At the HSE level, Na2TeO3 [P-3] shows a calculated electronic band gap of 4.5 eV.
At the GGA-PBEsol level, TiGaO3 [R3c] shows a net spin moment of 0.2 μB/atom.
At the r²SCAN level, a neutral Ni vacancy (next to 3 Ni and 3 Se) in CuNiSe2 [P3m1] (36-atom cell, from the pure elements) shows a formation energy E_f of 0.5 eV.
According to MACE-MPA-0 (machine-learned potential), a (010)-oriented surface of Ag2CuSn [Pm] (film thickness 16.0 Å) has a surface formation energy of 0.6 J/m².
According to WC, a sheet of Cr2ICl5 has a net spin moment of 0.8 μB/atom.
At the GGA-PBEsol level, a Cd-for-Ga substitution (Cd_Ga) (site 3 of 3) in In4Ga3As7 [Cm] (site fraction 1/9) shows a unit-cell edge length a of 7.263 angstrom, a cell length b of 4.191 angstrom, a cell parameter along the c axis of 24.03 angstrom, an average bond length at the dopant site (4 nearest neighbors) of 2.630 angstrom and a lattice volume change on a per-atom basis of 0.625 %.
According to HSE06@PBE, a 2D sheet of Hf2ZrS3Se3 [Cm] (2 layers thick) has a calculated electronic band gap of 1.4 eV.
According to GGA-PBE, a (001)-oriented surface of NaCl-type YAs (film thickness 11.7 Å) has a workfunction of 4.0 eV.
At the GGA-PBE level, a (110)-oriented surface of L10 NiFe [P4/mmm] (film thickness 10.5 Å) (remark: doubtful: it includes the strain energy of another functional's geometry) shows a surface formation energy of 2.6 J/m².
According to r²SCAN, a (110)-oriented surface of CoNiCu [I4mm] (film thickness 8.8 Å) (remark: doubtful: it includes the strain energy of another functional's geometry) has a surface formation energy of 2.2 J/m².
According to GGA-PBEsol, a neutral Mg-on-Si antisite defect (Mg_Si) in chalcopyrite MgSiAs2 (vs. pure elements, 32 atoms/cell) (remark: doubtful) has a formation energy E_f of 1.3 eV.
At the GGA-PBE level, an Ag-for-Mg substitution (Ag_Mg) (site 1 of 2) in ordered Mg0.6Zn0.4O [R-3m] (site fraction 1/12) shows a net spin magnetization integrated over the cell of 1.001 μ_B and a maximum atom-resolved spin moment of 0.360 μ_B.
At the r²SCAN+rVV10 level, a (010)-oriented surface of Pb3S2Se [Immm] (film thickness 12.0 Å) shows an ionization energy of 4.6 eV.
According to HSE06@PBE, a (11-20)-oriented surface of ordered Cd0.5Zn0.5S0.5Se0.5 [P3m1] (film thickness 8.2 Å) has an ionization energy of 6.7 eV.
At the r²SCAN+SOC level, a neutral Ga-on-B antisite (site 2 of 5) in Lu2AlGaB8 [Amm2] (24-atom cell, from the pure elements) (remark: doubtful: it includes the strain energy of another functional's geometry) shows a formation energy E_f of 3.9 eV.
At the PBE0@PBE level, α-Rh2O3 shows a calculated electronic band gap of 2.8 eV. Experiment gives it an optical gap of 1.22 eV (Rh2O3-I, corundum, indirect, weak transition near 830 nm, reflectance).
At the LDA level, a Lu-for-Ca substitution (Lu_Ca) in CsCaH3 [R-3m] (-1% biaxial strain in the (111) plane (indexed on the ordered cell), 1 in 7) shows a unit-cell edge length a of 6.256 angstrom, a cell parameter along the c axis of 7.713 angstrom, an average bond length at the dopant site (6 nearest neighbors) of 2.106 angstrom and a lattice volume change on a per-atom basis of -0.871 %.
At the HSE06@PBE level, CdHgZnTe3 [Imm2] shows a calculated direct band gap of 0.963 eV.
According to PET-MAD-S 1.6 (machine-learned potential), a (11-20)-oriented surface of ordered Mg0.2Cd0.2Zn0.6Se [R3m] (film thickness 6.1 Å) has a surface formation energy of 0.4 J/m².
According to GGA-PBE, Zr3CN2 [P-3m1] has a volume of 12 Å³/atom.
At the PET-OMat-S (machine-learned potential) level, Sc substituting for Mo in TaMoSe3Te [P3m1] (1 in 4) (remark: doubtful: it includes the strain energy of another functional's geometry) shows an energy of substitution of -0.7 eV.
At the PET-OMAD-S (machine-learned potential) level, TaNbCN [P3m1] shows a volume of 11 Å³/atom.
According to AM05, a Hg-for-In substitution (Hg_In) in In3ScAl2N6 [P31m] (site fraction 1/9) (remark: doubtful: it includes the strain energy of another functional's geometry) has an energy of substitution of 3.4 eV.
According to GGA-PBEsol, a neutral Ni monovacancy (V_Ni) (site 2 of 2) in PdNiGeSi [Pm] (vs. pure elements, 32 atoms/cell) has a formation energy E_f of 1.5 eV.
According to GGA-PBE, a neutral Cr monovacancy (V_Cr) in ZnCr2Se4 [Fd-3m] (28 atoms per supercell) has a net spin magnetization integrated over the cell of 18.05 μ_B and a maximum atom-resolved spin moment of 2.945 μ_B.
According to PET-OMat-S (machine-learned potential), ordered InP0.6As0.4 [R3m] has an elastic stiffness constant C44 of 25.42 GPa.
According to HSE06@PBE, a (010)-oriented surface of AlB2N3 [Cm] (film thickness 4.0 Å) has an ionization energy of 6.1 eV.
According to r²SCAN+SOC, ordered Hf0.5Ti0.5Ge0.5Si1.5 [C2] has an electronic density of states near the Fermi level (within about 0.4 eV) of 0.312 states/eV per atom.
According to SevenNet-l3i5 (machine-learned potential), PtNiGeSi [P2_1/m] has a bulk modulus K of 144 GPa.
According to AM05, a Sb-for-Si substitution (Sb_Si) (site 6 of 9) in Ge5Si9 [R3m] (doped with 3.7% antimony) has a calculated width of the largest electronic gap close to E_F of 0.359 eV and a calculated energy gap between occupied and unoccupied states of 0.000 eV.
At the SevenNet-0 (machine-learned potential) level, InGaSc2O6 [Cm] shows a volume of 13 Å³/atom.
According to GGA-PBEsol, a slab model of the (001) surface of AlAs (thickness ~8 Å, Ga replacing the outermost Al atoms) has a calculated electronic band gap of 0.0 eV.